| Formula | Space group | System | Functional | Remark | E_f [eV atom⁻¹] | measured |
|---|---|---|---|---|---|---|
| SnHf₂S₅Te | P3m1 | - | rMS-RPBEl | doubtful: it includes the strain energy of another functional's geometry | -0.8 | - |
| PtNi2Ge4 | R-3m | - | r2SCAN | - | -0.3 | - |
| Cu₂Te | P4/nmm | - | vdW-DF3-opt2 | - | 0.1 | Cu2Te (phase not stated): formation enthalpy = -10 kcal/mol (298 K) |
| TiCu₅As | P4/mmm | - | r2SCAN | - | 0.1 | - |
| Pt₂NiAgCu₈ | P2/m | - | LDA | doubtful: it includes the strain energy of another functional's geometry | 0.0 | - |
| Li₄FeAs₂ | Immm | - | HSE06 | doubtful: it includes the strain energy of another functional's geometry | -0.4 | - |
| Ba₂In | P6̄2m | - | PBEsol | - | -0.3 | - |
| TaCo₅Al₄ | P4/mmm | - | MACE-MPA-0 (machine-learned potential) | - | -0.5 | - |
| In₄P₃As | R3m | - | HSE06 | doubtful: it includes the strain energy of another functional's geometry | -0.3 | - |
| InSb₂Al₂P₅ | C222₁ | - | optPBE-vdW | doubtful: it includes the strain energy of another functional's geometry | -0.1 | - |
| C2H9N4O4Bi | Cc | - | r2SCAN+D3(BJ) | - | -0.6 | - |
| Hf4MoGa | P4/mcc | - | SevenNet-0 (machine-learned potential) | - | -0.3 | - |
| Ba₃SiO | Pm3̄m | - | SevenNet-0 (machine-learned potential) | - | -1.2 | - |
| Mn₂Ga₂AlIn | Cm | - | BEEF-vdW | doubtful: it includes the strain energy of another functional's geometry | 0.0 | - |
| K₂MgZrSe₃S | C2/m | C2/m ordering, 50% unlike pairs | r2SCAN | - | -1.6 | - |
| Co₃Au₇ | C2/m | - | r2SCAN-L | doubtful: it includes the strain energy of another functional's geometry | 0.2 | - |
| VPt₂S₆ | P3̄m1 | - | LDA | doubtful: it includes the strain energy of another functional's geometry | -0.6 | - |
| SnTaMoS6 | P3m1 | - | HSE06 | doubtful: it includes the strain energy of another functional's geometry | -0.6 | - |
| FeRh₄AuGa₂ | P4/mmm | - | PBEsol | - | -0.3 | - |
| H₅PCl₂ | Imm2 | - | rev-vdW-DF2 | - | -0.3 | - |
| CH₈N₄O₄Se | P1̄ | - | vdW-DF2 | doubtful: it includes the strain energy of another functional's geometry | -0.3 | - |
| U2Co3Al | P63/mmc | - | HSE06 | doubtful: it includes the strain energy of another functional's geometry | 0.0 | - |
| PtAlNi | P3m1 | - | N12 | - | -0.4 | - |
| KTlCl₂ | R3̄m | - | RPA@r2SCAN | - | -1.7 | - |